{"formula": "hexagonal strontium nickelate", "sg": "P63/mmc", "case": "(10-10) face", "xc": "band alignment (HSE06, as a correction to r²SCAN+U+rVV10)", "remark": "the crystal distorts in a learned potential", "conduction-band discontinuity with respect to InP (HSE06 hybrid functional, lowest-energy surface) [eV]": 1.65, "hole barrier height Φ_h from InP (HSE06, most stable facet) [eV]": -0.04}
{"formula": "tetragonal AgGaSe4Zn2", "sg": "I-42m", "case": "Va_Ag×", "xc": "r²SCAN+rVV10", "net magnetic moment of the vacancy supercell relative to the pristine supercell [μ_B]": 0.00}
{"formula": "hexagonal AuGeSc", "sg": "P63mc", "case": "(10-12) face", "xc": "GGA-PBEsol", "specific surface energy [J m⁻²]": 1.3}
{"formula": "rhombohedral ordered Ba0.5Sr0.5O", "sg": "R-3m", "xc": "G0W0 with spin-orbit coupling", "calculated bandgap [eV]": 4.6}
{"formula": "cubic SbTa3", "sg": "Pm-3n", "xc": "r²SCAN+rVV10", "ΔE_f [eV per atom]": -0.2}
{"formula": "infinite-layer LaNiO2", "xc": "r²SCAN", "ΔE_f [eV per atom]": -2.5}
{"formula": "orthorhombic rhenium dioxide trifluoride", "sg": "Cmce", "case": "(010) face", "xc": "r²SCAN+rVV10", "specific surface energy [J m⁻²]": 0.1}
{"formula": "G-phase Ge7Ni16Ti6", "xc": "r²SCAN, from the Fermi surface", "average plasma frequency [eV]": 1.99}
{"formula": "monoclinic Fe2Ge3O8", "sg": "C2/m", "xc": "HSE06 (on a learned potential's structures, which DFT didn't relax again where its forces were small, with any size correction from that potential's own relaxations, and in HSE06's lattice)", "copper interstitial migration energy along the most favorable pathway (HSE06) [eV]": 0.086}
{"formula": "zinc-blende magnesium sulphide", "xc": "r²SCAN", "ε_∞ (r2SCAN)": 3.76, "expt.": "MgS (rock-salt, Fm-3m): electronic permittivity = 5.11"}
{"formula": "tetragonal Ag2GeTe4Zn", "sg": "I-4", "case": "substitutional vanadium on the germanium site", "xc": "the study of a defect (r²SCAN+rVV10, against HSE06's band edges)", "defect formation energy for a midgap Fermi level, minimized over the allowed atomic chemical potentials [eV]": 1.15}
{"formula": "GdNiAl2", "sg": "Cmcm", "xc": "r²SCAN", "elongation of the equilibrium morphology": 1.01, "equilibrium morphology flatness": 1.167, "area fraction of the dominant facet family in the Wulff shape [%]": 23, "average surface energy γ_avg of the Wulff particle [J m⁻²]": 1.52, "5 nm particle formation energy [eV per atom]": -0.421, "ECS sphericity": 0.96}
{"formula": "cubic SbTc2Ti", "sg": "Fm-3m", "case": "(311) face", "xc": "GGA-PBEsol", "workfunction [eV]": 3.9}
{"formula": "NdLuO3", "sg": "Pnma", "xc": "HSE06", "remark": "4f moments left out", "net magnetic moment μ [μ_B/atom]": 0.0}
{"formula": "MgNi3B2", "sg": "P6422", "case": "(10-11) surface, no spin", "xc": "r²SCAN", "workfunction [eV]": 4.5}
{"formula": "Cd4SeS3", "sg": "Pmn21", "case": "interstitial H", "xc": "r²SCAN, against HSE06's band edges", "depth of the donor charge transition level from the CBM [eV]": 0.10, "deepest defect transition level, from the nearer of the VBM and CBM [eV]": 0.10, "acceptor transition level relative to the valence band maximum [eV]": 1.90, "H⁺ interstitial formation energy at the valence band edge [eV]": 0.24}